First-principles data

Compound, Symmetry, Functional, Result, lab value
rock-salt AgI, -, r²SCAN+rVV10, density 6.98 g cm⁻³; formation energy with respect to competing phases 13 meV atom⁻¹; cohesive energy 2.57 eV/atom, "AgI (iodyrite, P63mc): density 5.68 g/cm³; AgI (phase not stated): cohesive energy 109 kcal/mol (four-coordinate structure)"
PbIn2S4, Pnma, r²SCAN+rVV10, density 6.04 g cm⁻³; formation energy with respect to competing phases -7 meV atom⁻¹; cohesive energy 3.73 eV/atom, PbIn2S4 (monoclinic): density 5.23 g/cm³ (calculated from X-ray cell)
PtAlSn, F-43m, DFT-PBEsol, density 9.71 g cm⁻³; formation energy with respect to competing phases 58 meV atom⁻¹; D(EF) 0.36 per eV per atom, -
triclinic ThGa3ZnAc7N12, P-1, r²SCAN+rVV10, density 9.44 g cm⁻³; formation energy with respect to competing phases 0 meV atom⁻¹; cohesive energy 5.46 eV/atom, -
trigonal TaZr2HfRbN5, P3m1, DFT-r2SCAN, density 8.85 g cm⁻³; cohesive energy 6.53 eV/atom; D(EF) 0.179 per eV per atom, -
La2Zr2O5SeS, Cmcm, DFT-r2SCAN, density 5.34 g cm⁻³; formation energy with respect to competing phases 12 meV atom⁻¹; cohesive energy 6.91 eV/atom, -
monoclinic Ti2Tl2O5, C2/m, DFT-r2SCAN, density 6.65 g cm⁻³; formation energy with respect to competing phases 38 meV atom⁻¹; cohesive energy 5.54 eV/atom, -
MnVW6Se16, Amm2, r²SCAN+rVV10, density 8.32 g cm⁻³; formation energy with respect to competing phases 47 meV atom⁻¹; cohesive energy 4.86 eV/atom, -
hexagonal Cu3Pd12Sb4, P63/m, DFT-r2SCAN, density 10.89 g cm⁻³; formation energy with respect to competing phases 67 meV atom⁻¹; cohesive energy 4.05 eV/atom; D(EF) 0.43 per eV per atom, -
Pb2Zr6N5, R-3m, r²SCAN+rVV10, density 8.47 g cm⁻³; cohesive energy 6.65 eV/atom; D(EF) 0.263 per eV per atom, -
tetragonal AlTiRu2, P4/mmm, DFT-r2SCAN, density 8.30 g cm⁻³; formation energy with respect to competing phases 9 meV atom⁻¹; D(EF) 0.62 per eV per atom, -
orthorhombic SnCa8Ba7O16, Pmn21, r²SCAN0, density 4.91 g cm⁻³; formation energy with respect to competing phases 98 meV atom⁻¹, -